First-principles data

## CuO3V in No. 204
r2SCAN results
maximum local magnetic moment: 0.54 μ_B
magnetisation μ0M: 0.00 T
magnitude of the spin polarization at the Fermi level: 100 %

## NbBi2Sb in P1
r2SCAN+rVV10 results
D_calc: 9.09 g/cm^3
energy above the convex hull of competing phases: 97 meV/atom
E_coh: 3.75 eV atom⁻¹
N(EF): 0.31 per eV per atom

## Cl9Ni2Rb3 in No. 13
r2SCAN results
net magnetization: 0.14 μB/atom

## CuO5Sr4 in No. 166
r2SCAN results
remark: the magnetic order is undecided
net magnetization: 0.00 μB/atom

## YCo4Si2 in P42/mnm
r2SCAN results
D_calc: 6.77 g/cm^3
energy above the convex hull of competing phases: 122 meV/atom
E_coh: 5.04 eV atom⁻¹
N(EF): 0.68 per eV per atom

## SiS3 in P21/c
r2SCAN+rVV10 results
formation energy from the elements: -0.47 eV atom⁻¹

## Ca2H6Ru in No. 225
r2SCANh results
theoretical Eg: 3.67 eV

## Sr2Zr2N2S3 in C2/m
r2SCAN results
net magnetization: 0.00 μB/atom

## F6OSiTi in No. 4
r2SCAN+rVV10 results
formation energy from the elements: -3.49 eV atom⁻¹

## MgThN2 in Pnma
r2SCAN results
volume: 13.9 Å³ per atom

## AlGe3N5 in No. 12
r2SCAN results
formation energy from the elements: -0.42 eV atom⁻¹

## LiMn2FeO4 in I-42m
r2SCAN+U results
D_calc: 4.04 g/cm^3
energy above the convex hull of competing phases: 13 meV/atom

## Y4CoSi2 in C2/m
r2SCAN results
D_calc: 4.77 g/cm^3
energy above the convex hull of competing phases: 98 meV/atom
E_coh: 4.89 eV atom⁻¹
N(EF): 0.59 per eV per atom

## CCu2Te3 in No. 164
r2SCAN+rVV10 results
net magnetization: 0.00 μB/atom

## Ga2HfS6Zn in No. 15
r2SCAN+rVV10 results
volume: 20.4 Å³ per atom

## kesterite Ag2S4SiZn
r2SCAN results
formation energy from the elements: -0.61 eV atom⁻¹

## Pd2Rh in No. 129
r2SCAN results
remark: the magnetic order is undecided
maximum local magnetic moment: 0.43 μ_B
magnetisation μ0M: 0.22 T
magnitude of the spin polarization at the Fermi level: 40 %
energy of the lowest non-ferromagnetic order relative to the ferromagnetic state: 0.0 meV per magnetic atom

## AsCs4F15Mn3 in No. 63
r2SCAN+U results
net magnetization: 0.00 μB/atom

## Cr3NiO6 in No. 146
HSE06 results
net magnetization: 0.00 μB/atom

## Rb4Ge3Si in P-43n
HSE06 results
theoretical Eg: 1.63 eV

## KPZn in No. 194
r2SCAN+rVV10 results
formation energy from the elements: -0.58 eV atom⁻¹

## Cr2O6Tc in No. 162
r2SCANh results
remark: the magnetic order is undecided
maximum local magnetic moment: 2.25 μ_B
magnetisation μ0M: 0.13 T
energy of the lowest non-ferromagnetic order relative to the ferromagnetic state: -42 meV per magnetic atom

## CaCdSnGeTe4 in Pmmm
r2SCAN+rVV10 results
formation energy from the elements: -0.62 eV atom⁻¹

## Cr6Ru in No. 11
r2SCAN results
maximum local magnetic moment: 2.62 μ_B
magnetisation μ0M: 0.00 T
magnitude of the spin polarization at the Fermi level: 0.00 %
energy of the lowest non-ferromagnetic order relative to the ferromagnetic state: -301 meV per magnetic atom

## AuCuS in No. 63
r2SCAN results
modulus of elasticity in shear: 20 GPa
Young's modulus of elasticity: 55 GPa

## FeMoO3 in P-1
r2SCAN+U results
net magnetic moment per magnetic atom with unconstrained spin directions: 0.00 μ_B

## C3CoZr3 in No. 47
PBEsol results
bulk elastic modulus: 212 GPa

## O9Sb2Sr4 in No. 14
HSE06 results
theoretical Eg: 3.77 eV

## RbKBa5MgFe4W2O19 in P3m1, (01-12) surface
r2SCAN results
remark: may be polar
surface energy σ: 0.94 J/m²

## Mn3N3Ti in No. 123
r2SCAN results
D_calc: 5.90 g/cm^3
energy above the convex hull of competing phases: 31 meV/atom
E_coh: 5.05 eV atom⁻¹
N(EF): 0.35 per eV per atom

## CoO4Sn in No. 13
r2SCAN+U+rVV10 results
maximum local magnetic moment: 0.90 μ_B
magnetisation μ0M: 0.00 T
energy of the lowest non-ferromagnetic order relative to the ferromagnetic state: -10 meV per magnetic atom

## Al2Si2Zn in No. 51
r2SCAN results
D_calc: 3.35 g/cm^3